| compound | system | functional | remark | result |
|---|---|---|---|---|
| aniline adsorbed on bare tetragonal W2N(001), of the β-Mo2N type | 0.68 intact molecules per nm² | r²SCAN+rVV10 | this method missed its lab check; the surface is metastable, as it has a lower form | adsorption energy (negative if bound) -3.52 eV |
| SiH3N(CH3)2 adsorbed on Co/Si-terminated CoSi(100) precovered with 1.9 (EtCp) per nm² | 1.56 nm² cell | r²SCAN+rVV10//rev-vdW-DF2 | the same calculation in rev-vdW-DF2 missed its lab check on clean surfaces; an adsorbed state may be short-lived; it may split as it lands; the slab's lower magnetic state isn't used | adsorption energy (negative if bound) -1.68 eV |
| H2* on Rh(211) at an EtCp precoverage of 2.2 nm⁻² | surface cell area 1.78 nm² | r²SCAN+rVV10//rev-vdW-DF2 | the same calculation in rev-vdW-DF2 missed its lab check on clean surfaces; it may split as it lands; the search may have missed a lower arrangement of the layer; the slab's lower magnetic state isn't used | adsorption energy (negative if bound) -0.12 eV |
| ZnEt2 adsorbed on fluorinated MgO(111), with 13.1 bridging F per nm² | 1.09 intact molecules per nm² | HSE06-D3//r²SCAN+rVV10 | not checked against measurements | adsorption energy (negative if bound) -0.62 eV |
| dicobalt hexacarbonyl tert-butylacetylene adsorbed on bare Si(100), with buckled dimers (p(2×2)) | 0.42 intact molecules per nm² | HSE06-D3//r²SCAN+rVV10 | the same calculation in r2SCAN+rVV10 missed its lab check; partly dissociated, with a bond stretched by over 18% | adsorption energy (negative if bound) -3.45 eV |
| Ni(CH2CHCH2)2 on Si-terminated NiSi2(111) with 15.6 Ni atoms per nm² preadsorbed | surface cell area 1.15 nm² | rev-vdW-DF2 | this method missed its lab check on clean surfaces; an adsorbed state may be short-lived | adsorption energy (negative if bound) -2.41 eV |
| HBr adsorbed on fluorinated rutile GeO2(110), with 5.6 terminal F and 5.6 bridging F per nm² | coverage 0.93 per nm², intact | RPBE-D3//r²SCAN+rVV10 | not checked against measurements; depends on the slab's thickness | adsorption energy (negative if bound) -0.24 eV |
| CF4 adsorbed on a bare InP(110) slab | 0.68 intact molecules per nm² | ωB97M-V//r²SCAN+rVV10 | the same calculation in r2SCAN+rVV10 missed its lab check | adsorption energy (negative if bound) -0.26 eV |
| CO adsorbed on Mo(110) precovered with 11.6 C per nm² | 1.12 nm² cell | r²SCAN+rVV10//rev-vdW-DF2 | the same calculation in rev-vdW-DF2 missed its lab check on clean surfaces; the surface itself rearranges; the layer rearranges into a lower form than its reference; the search may have missed a lower arrangement of the layer; may include a further rebuilding of the surface | adsorption energy (negative if bound) -1.90 eV; change in adsorption energy from the clean surface (positive if weaker) 0.26 eV |
| HCl adsorbed on Si-terminated CoSi2(111) precovered with 5.4 N per nm² | 1.12 nm² cell | rev-vdW-DF2 | this method missed its lab check on clean surfaces; the surface itself rearranges; the layer rearranges into a lower form than its reference; an adsorbed state may be short-lived; only a state on top of the layer, and a chemisorbed one may have been missed; may include a further rebuilding of the surface; the layer is metastable | adsorption energy (negative if bound) -0.23 eV |
| RuCl2(CO)3* on Al-terminated RuAl(100) precovered with 14.9 Al*/nm² | surface cell area 1.07 nm² | r²SCAN+rVV10//rev-vdW-DF2 | the same calculation in rev-vdW-DF2 missed its lab check on clean surfaces; it may split as it lands; the layer is metastable | adsorption energy (negative if bound) -5.03 eV |
| Ir(hfac)(CO)2 on the Ir(100) surface | hfac: hexafluoroacetylacetonate | r²SCAN+rVV10//rev-vdW-DF2 | the same calculation in rev-vdW-DF2 missed its lab check | adsorption energy (negative if bound) -4.24 eV; formation energy (against Ir(s), CH4(g), H2O(g), HF(g) and H2(g)) 11.28 eV |
| SiMe3Cl adsorbed on zinc-blende ZnS(110), with one H2S for each top Zn, a third of them split into SH and H | 0.82 intact molecules per nm² | r²SCAN+rVV10 | not checked against measurements | adsorption energy (negative if bound) -0.44 eV |
| Si3H8 adsorbed on Ni/Si-terminated NiSi(111) precovered with 1.9 dmap per nm² | 1.54 nm² cell, dmap: 1-dimethylamino-2-propoxide | optB88-vdW//rev-vdW-DF2 | the same calculation in rev-vdW-DF2 missed its lab check on clean surfaces; an adsorbed state may be short-lived; it may split as it lands; the layer has a lower arrangement that the search missed | adsorption energy (negative if bound) -0.97 eV |
| RuCp2 adsorbed on Ru(10-15) precovered with 8.9 CO per nm² | surface cell area 1.69 nm² | rev-vdW-DF2 | this method missed its lab check on clean surfaces; an adsorbate's ring lies on the surface, and has nearly left its metal | adsorption energy (negative if bound) -1.83 eV |
| BCl3 adsorbed on a bare RuO2(110) slab | 0.85 intact molecules per nm² | rev-vdW-DF2 | the same calculation in r2SCAN+rVV10 missed its lab check; at best metastable, as a reacted form is lower in r2SCAN+rVV10 | adsorption energy (negative if bound) -1.59 eV |